* Ru at the Σ17 (530)[001] symmetrical tilt grain boundary in body-centred cubic Mo, 1 solute atom per 0.87 nm²: DFT (r2SCAN) (remark: only its sign was checked against measurements) ΔW$_{sep}$ per solute atom (Rice-Wang), as-cleaved solute site, negative for embrittlement 0.18 eV, change in work of separation per area, solute retained at the site exposed by cleavage 0.03 J/m²
* Bi impurity at the Σ5 (210)[001] symmetric tilt grain boundary in face-centered cubic Cu, 1 solute atom per 0.86 nm²: RPBE (remark: only its sign in r2SCAN was checked against measurements) Rice-Wang ΔW$_{sep}$ per solute, most favorable free-surface site on either side of the fracture (< 0 embrittling) -1.53 eV
* Mo at the [1$\bar{1}$00](11$\bar{2}$3) STGB in hcp Ru (tilt axis [1$\bar{1}$00], boundary plane (11$\bar{2}$3)), 1 solute atom per 0.83 nm²: DFT (PBEsol) (remark: only its sign in r2SCAN was checked against measurements) ΔW$_{sep}$ per solute atom (Rice-Wang), as-cleaved solute site, negative for embrittlement 0.24 eV